Simulation summary

crystal  system  theory  remark  result
baddeleyite-type hafnia  fluorine–nitrogen complex (FO–NO), charge +1, spin 1/2, on the O site with 3 Hf at a mean 2.08 Å and the O site with 3 Hf at a mean 2.08 Å, about C1 symmetry, nucleus: O with 3 Hf at 2.06 to 2.16 Å, 2.75 Å from the atom with the most spin  HSE06  this charge is never the stable one  principal ¹⁷O hyperfine value (smallest in size) -0.16 MHz; principal ¹⁷O hyperfine value (middle in size) -0.51 MHz; principal ¹⁷O hyperfine value (largest in size) -10.8 MHz; core-polarization part of the isotropic ¹⁷O hyperfine coupling 2.74 MHz
an isolated pair of neutral Zr and Nb atoms  lowest electronic state found, relative to the separate atoms  scalar-relativistic CCSD(T)  not checked against measurements  interaction energy (1.1 Å apart) 118.2 eV; interaction energy (1.2 Å apart) 72.62 eV; interaction energy (1.3 Å apart) 43.52 eV; interaction energy (1.4 Å apart) 25.00 eV; interaction energy (1.5 Å apart) 13.20 eV; interaction energy (1.6 Å apart) 5.820 eV
bare Ru(0001) surface  reaction MoO2Cl2 → MoO2Cl* + Cl* at a full inhibitor layer of butylphosphonic acid (bound by BuPO3H2 → PC4H10O3* + ½ H2; 5.7 per nm²), 1.57 nm² supercell  optB88-vdW//r²SCAN+rVV10  not checked against measurements; an inhibitor lifts off the surface, over an unknown barrier; includes a rearrangement of the surface; the inhibitors move aside, over an unknown barrier; the reference layer relaxed to a lower form; the top may be a constrained point on the way into the layer  transition-state energy (relative to the separated reactants) -0.26 eV
amorphous phase of In-Ga-Zn-O with 1:3:2 cation stoichiometry  O atom (bonded to 1 In, 1 Ga and 1 Zn; 3.40 Å from the defect) at an O vacancy holding one H (charge +1; as H on metal; the missing O was bonded to 2 In, 1 Ga and 1 Zn; nearest metals Ga at 1.7 Å, In at 2.1 Å, In at 2.6 Å, Zn at 2.6 Å and Ga at 3.7 Å)  LAK on r²SCAN geometries  such values missed their lab check; a learned potential made the glass  quadrupole coupling C_Q of ¹⁷O 4.68 MHz